[rev-vdW-DF2//r2SCAN+rVV10] OH-terminated a-MoO3 (4.1 OH/nm²) as a model for molybdenum native oxide, reaction Ru(chd)(CO)3 → C9H7O3Ru* + H* (by C-H scission; Ru(chd)(CO)3 = tricarbonyl(1,3-cyclohexadiene)ruthenium), 1.46 nm² cell (remark: not checked against measurements; one patch of a glass that a learned potential made): ΔE, separated reactants → adsorbed products = -0.31 eV
[optB88-vdW//rev-vdW-DF2] AlClF2 on Al/Ni-terminated NiAl(110) (remark: the same calculation in rev-vdW-DF2 missed its lab check): adsorption energy E_ads (negative = bound) = -1.97 eV, energy of formation from Al(s), HCl(g), HF(g) and H2(g) = -5.78 eV
[r2SCAN] amorphous In-Ga-Zn oxide (In:Ga:Zn = 1:2:1), O atom (bonded to 2 Ga and 1 Zn; to 3 Ga without the defect; 2.30 Å from the defect) at an O vacancy (charge +2; the missing O was bonded to 3 Ga; nearest metals Ga at 2.0 Å, Ga at 2.1 Å, Ga at 2.2 Å, Zn at 2.7 Å and Zn at 3.1 Å) (remark: such values missed their lab check; a learned potential made the glass): ¹⁷O quadrupolar coupling constant C_Q = 4.99 MHz, asymmetry parameter η of the electric field gradient tensor = 0.57
[HSE06-D3(BJ)//r2SCAN+rVV10] amorphous SiO2 with 4.1 OH per 100 Å² of surface, reaction [CH3O3S]* + Hf(NMe2)4 → NMe2* + [CH3O3S]Hf(NMe2)3 (Hf(NMe2)4 = tetrakis(dimethylamido)hafnium) at a full inhibitor layer of methanesulfonic acid (bound by MeSO3H + OH* → CH3SO3* + H2O; 3.4 per nm²), less one molecule per cell,, 1.45 nm² cell (remark: not checked against measurements; one patch of a glass that a learned potential made; the slab has a lower form): ΔE, separated reactants → adsorbed products = -1.21 eV
[r2SCAN] cubic boron nitride, hydrogen at an interstitial site paired with an oxygen substitutional on nitrogen, charge 0 (remark: such values missed their lab check): mean initial-state N 1s binding energy shift of 3 atoms at 1.6 Å from the defect centre, relative to the pristine crystal = -0.18 eV, mean initial-state N 1s binding energy shift of 3 atoms at 3.1 Å from the defect centre, relative to the pristine crystal = -0.16 eV, initial-state N 1s core-level shift ΔE_B with respect to the perfect crystal for the atom at 3.9 Å from the defect centre = 0.11 eV
[LAK on r2SCAN geometries] am-Ga2O3, Ga atom (neighbours O at 1.89, 1.90, 1.93, 1.96 and 1.99 Å; nearest metal Ga at 2.94 Å; 4.72 Å from the defect) at an O vacancy (charge +1; the missing O was bonded to 3 Ga; nearest metals Ga at 1.7 Å, Ga at 1.9 Å, Ga at 2.5 Å, Ga at 3.0 Å and Ga at 3.5 Å) (remark: a learned potential made the glass; this form is never the stable one in HSE06): s-orbital spin population in the atom's PAW sphere = 0.003 electrons, p-projected spin density integrated over the atomic PAW sphere = 0.004 electrons, d spin density integrated over the atom's PAW sphere = 0.002 electrons
[ωB97M-V/SMD//B3LYP-D4] first intermediate in the aqueous cleavage of the Si-C bond of SiF3-CH3 (a cluster model of a low-k organosilicate) by HF2⁻, 6 further explicit waters, etchant at 1 mol/L, associative path; at this point: adduct: bond order (Wiberg) of the Si–C linkage to the departing fragment = 0.79, IAO charge on the central Si atom = 1.95 e, intrinsic atomic orbital (IAO) charge of the departing carbon = -0.94 e
[r2SCAN+rVV10//rev-vdW-DF2] hydrogen loss from adsorbed SiH4 (SiH4* → SiH3* + H*) on the Ni/Si-terminated NiSi(010) slab with bulk axes b < a < c (remark: not checked against measurements; a pose with a barely broken bond is lower): ΔE_rxn (species adsorbed separately) = -0.65 eV